Calculated properties

formula  symmetry  system  functional  remark  result
Au5Sn  R32  at 15 GPa  LDA (VWN)  -  density of states within about 0.2 eV of the Fermi energy 0.256 states/eV per atom
BaCu4As2  Cmmm  -1.2% equibiaxial strain in (100)  DFT (PBEsol)  -  density of states within about 0.2 eV of the Fermi energy 0.374 states/eV per atom; avg. in-plane stress (+ = tension) -1.832 GPa
Sc6Ga2O  Fm-3m  -  SCAN  doubtful: the average over energy may be far from the value at the Fermi level itself, and can even change the other way  density of states within about 0.2 eV of the Fermi energy 1.030 states/eV per atom
Ta4GaSi  I422  -  DFT (PBEsol)  -  density of states within about 0.2 eV of the Fermi energy 0.551 states/eV per atom; G_VRH 125.3 GPa; Young's modulus (Voigt–Reuss–Hill average) 315.1 GPa; C11 344.2 GPa; C12 167.2 GPa; C13 143.6 GPa
Sc2AuZnSi2  P-6m2  using the La2AuZnSi2 cell parameters  HSE06 hybrid DFT  -  density of states within about 0.2 eV of the Fermi energy 0.462 states/eV per atom
In  R-3m  -  WC  -  density of states within about 0.2 eV of the Fermi energy 0.520 states/eV per atom
In2Ga  C2/m  on the lattice of In2Sn  optB86b-vdW  doubtful  density of states within about 0.2 eV of the Fermi energy 0.480 states/eV per atom
Ta7Ir  I4/mmm  -  mBEEF  -  density of states within about 0.2 eV of the Fermi energy 0.625 states/eV per atom
V5Ru  Cmmm  -  DFT (PBEsol)  -  density of states within about 0.2 eV of the Fermi energy 0.952 states/eV per atom
MoCu2Ni  P4/mmm  -  DFT (PBEsol)  -  density of states within about 0.2 eV of the Fermi energy 1.580 states/eV per atom; average Fermi velocity 2.354 10⁵ m/s; C11 245.2 GPa; C12 248.7 GPa; C13 153.8 GPa; C33 258.9 GPa
InSbTe4  C2/m  -  rVV10  -  density of states within about 0.2 eV of the Fermi energy 0.580 states/eV per atom
rock-salt ZrC  Fm-3m  -  MS2  -  density of states within about 0.2 eV of the Fermi energy 0.141 states/eV per atom